Computed values

Within r²SCAN, Ca₂LaTaO₆ (C2/m, monoclinic) is found to have a hole effective mass at 12° from the normal to the ab plane of 2.1 m₀, a b-axis hole effective mass of 2.1 m₀ and a hole eff. mass (12° from a) of 7.3 m₀.
Within r2SCAN+rVV10, BaYAgTe₂Se (Cmcm, orthorhombic) is found to have a hole mass along the a-axis of 0.29 m₀, a b-axis hole effective mass of 0.61 m₀ and a hole effective mass along the c axis of 1.2 m₀.
Within r2SCAN+rVV10, Cs₃Na₂I₃Cl₂ (I4/mmm, tetragonal) is found to have a m* of holes parallel to the (001) plane of 1.4 m₀.
RbFe₃(SeO₄)₂(OH)₆ (R3̄m, rhombohedral) was studied in r2SCAN+U, where its m* of holes parallel to the (001) plane equals 0.99 m₀ and its hole effective mass along the c axis equals 30 m₀.
K₃TbGe₃O₈(OH)₂ (Pnma, orthorhombic) was studied in r²SCAN, where its hole effective mass along the c axis equals 9.5 m₀, its hole mass along the a-axis equals 22 m₀ and its b-axis hole effective mass equals 42 m₀.
Within r²SCAN, wurtz-stannite Ag₂CdGeS₄ is found to have a hole mass along the a-axis of 0.41 m₀, a b-axis hole effective mass of 2.2 m₀ and a hole effective mass along the c axis of 2.3 m₀.
Ba₂Ag₂HfSe₅ (C2/m, monoclinic) was studied in r2SCAN+rVV10, where its b-axis hole effective mass equals 0.24 m₀, its hole effective mass at 12° from the normal to the ab plane equals 0.48 m₀ and its hole eff. mass (12° from a) equals 1.7 m₀.
Within r²SCAN, CsUBS₄ (P2₁/m, monoclinic) is found to have a b-axis hole effective mass of 4.7 m₀ and a hole eff. mass (15° from a) of 29 m₀.
RbTl₂SbO₄ (Cm, monoclinic) was studied in r²SCAN, where its hole effective mass at 6° from the normal to the bc plane equals 1.0 m₀, its b-axis hole effective mass equals 3.7 m₀ and its mh* (6° from c) equals 8.0 m₀.
Within r2SCAN+rVV10, FrRb3Na2Bi2 (P3m1) is found to have a m* of holes parallel to the (001) plane of 2.3 m₀ and a hole effective mass along the c axis of 2.7 m₀.
SrMg(SO₄)₂ (R3̄, rhombohedral) was studied in r²SCAN, where its m* of holes parallel to the (001) plane equals 4.9 m₀ and its hole effective mass along the c axis equals 20 m₀.
Ag₃In(PO₄)₂ (C2/m, monoclinic) was studied in r²SCAN, where its hole effective mass at 38° from the normal to the ab plane equals 2.3 m₀, its hole eff. mass (38° from a) equals 5.5 m₀ and its b-axis hole effective mass equals 6.7 m₀.
Within r²SCAN, BaEuCu2S2F2 (P4mm) is found to have a m* of holes parallel to the (001) plane of 46 m₀.
Within r²SCAN, Lu2Hf2O7 (C2/m) is found to have a hole eff. mass (36° from a) of 1.1 m₀, a hole effective mass at 36° from the normal to the ab plane of 3.3 m₀ and a b-axis hole effective mass of 5.4 m₀.
CsRuF₅ (C2/c, monoclinic) was studied in r²SCAN, where its hole effective mass along the c axis equals 3.6 m₀.
Within r2SCAN+rVV10, TlPdPS₄ (I4/mcm, tetragonal) is found to have a m* of holes parallel to the (001) plane of 0.54 m₀ and a hole effective mass along the c axis of 1.4 m₀.
K₂LiGaSb₂ (Ibam, orthorhombic) was studied in r2SCAN+rVV10, where its hole mass along the a-axis equals 0.38 m₀ and its hole effective mass along the c axis equals 0.58 m₀.
CsScGe₂Br₈ (P3̄, trigonal) was studied in r2SCAN+rVV10, where its m* of holes parallel to the (001) plane equals 1.3 m₀ and its hole effective mass along the c axis equals 4.5 m₀.
LaY2ScSe6 (R3) was studied in r2SCAN+rVV10, where its m* of holes parallel to the (001) plane equals 1.5 m₀ and its hole effective mass along the c axis equals 0.63 m₀.
Within r2SCAN+rVV10, CuInGa₄Se₈ (P4̄2m, tetragonal) is found to have a m* of holes parallel to the (001) plane of 0.89 m₀ and a hole effective mass along the c axis of 15 m₀.
BeAl₂S₄ (I4̄, tetragonal) was studied in r²SCAN, where its m* of holes parallel to the (001) plane equals 1.1 m₀ and its hole effective mass along the c axis equals 2.6 m₀.
KLa₂CuS₄ (Cmcm, orthorhombic) was studied in r2SCAN+rVV10, where its hole mass along the a-axis equals 0.99 m₀, its hole effective mass along the c axis equals 3.8 m₀ and its b-axis hole effective mass equals 16 m₀.
Within r2SCAN+rVV10, P₂S₅ (C2/c, monoclinic) is found to have a hole effective mass at 10° from the normal to the bc plane of 1.1 m₀, a b-axis hole effective mass of 2.2 m₀ and a mh* (10° from c) of 4.7 m₀.
Ba₂NpHfO₆ (C2/m, monoclinic) was studied in r²SCAN, where its b-axis hole effective mass equals 8.7 m₀ and its hole mass along the a-axis equals 8.7 m₀.